| Compound | Space group | Case | Theory | Remark | Result |
|---|---|---|---|---|---|
| rhombohedral GaAlO3(10-11) surface | R-3 | film thickness 16.1 Å | revPBE+D3(BJ) | doubtful: it includes the strain energy of another functional's geometry | surface energy γ 2.52 J/m2 |
| triclinic Ta6NbSbN8O8 | P1 | - | PBE | - | enthalpy of mixing ΔH_mix from the Cm end members Ta3NbN4O4 and Ta3SbN4O4 0.888 meV per atom |
| LaNi2P2 | I4/mmm | neutral Ni vacancy, 25-atom cell, from the pure elements | PBE | - | E_f 0.78 eV |
| monoclinic Sc5GaN6(1 0 0) surface | C2/m | film thickness 6.8 Å | PBE | - | ionization potential 3.45 eV |
| monoclinic ZrTi5N6(1 0 0) surface | C2/m | film thickness 6.4 Å | PET-OMat-S (machine-learned potential) | - | surface energy γ 1.30 J/m2 |
| triclinic Cd3ZnS4 | P1 | neutral Cd(Zn) defect, cell size N_atoms = 32 | PBE+D3(BJ) | - | computed maximum gap around the Fermi energy 1.202 eV; computed energy gap between occupied and unoccupied states 1.202 eV |
| orthorhombic ZrTaW2Si8 | C222 | - | PBE | - | N(E) within ~0.4 eV of E_F 0.338 states/eV per atom |
| rhombohedral InGaS2 | R3m | atomically thin sheet, 4 layers thick | r2SCAN+rVV10 | - | cleaving energy 0.29 J/m2 |
| Y2Sc4AlGaN8 | Cmmm | - | PBEsol | - | volumetric mass density 5.090 g/cc; average nearest-neighbor distance 2.154 Å; unit-cell edge length a 6.486 Å; unit-cell edge length b 8.783 Å; lattice constant c 6.487 Å; average bond length from Al to its 6 closest atoms 2.160 Å |
| monoclinic TaWS4 | Cm | atomically thin sheet, thickness 1 layer | PBE | - | ionization potential 5.68 eV |
| cubic BaCaZrHfO6 | F-43m | - | HSE06@PBE | - | computed band gap 5.31 eV |
| cubic SrCaSn2O6 | Fm-3m | - | MACE-MPA-0 (machine-learned potential) | - | shear modulus (VRH average) 84.65 GPa; E_VRH 212.8 GPa; largest normal-mode wavenumber at the simulation cell's Brillouin-zone center 799.0 cm-1; Hill-averaged Poisson ratio 0.257; speed of sound (longitudinal, polycrystalline) 6.793 km/s; transverse acoustic velocity v_T in polycrystalline form 3.887 km/s |